First-principles data

an interstitial O2 molecule in amorphous Ga-Zn oxide (Ga:Zn = 2:1) (at a site beside a void where it rests at charge 0 as a triplet O2 molecule, with O bonded to no metal, and O bonded to no metal, Fermi level at the conduction band minimum, against O2 gas) was studied in HSE06 (relaxed in HSE06) (remark: a learned potential made the glass; not checked against measurements, and a related check on crystals missed; without dispersion; one site in one model), where its E_f (q = 0) equals 0.40 eV, its E_f (q = -1) equals -0.15 eV and its E_f (q = -2) equals -0.87 eV.
Within HSE06 (relaxed in HSE06), one added water molecule (whole or as two hydroxyls) in amorphous In-Ga-Zn oxide (In:Ga:Zn = 4:2:3) (at a site beside a void where it rests at charge 0 as two hydroxyls, with O bonded to In at 2.21 Å, In at 2.24 Å, Zn at 2.44 Å, and O bonded to In at 2.17 Å, In at 2.21 Å, Fermi level at the conduction band minimum, against water vapour) (remark: a learned potential made the glass; not checked against measurements, and a related check on crystals missed; without dispersion; one site in one model) is found to have an E_f (q = 0) of -0.99 eV.
Ti(C2H5)Br3 adsorbed on Al-terminated Al3Ti(110) was studied in r²SCAN+rVV10//rev-vdW-DF2 (remark: the same calculation in rev-vdW-DF2 missed its lab check), where its E_f (vs. Ti(s), HBr(g), CH4(g), H2(g)) equals -4.74 eV.
adsorbed CCHC on Ru(10-15) was studied in optB88-vdW//rev-vdW-DF2 (remark: the same calculation in rev-vdW-DF2 missed its lab check), where its formation energy with CH4(g) and H2(g) as reference states equals 3.19 eV.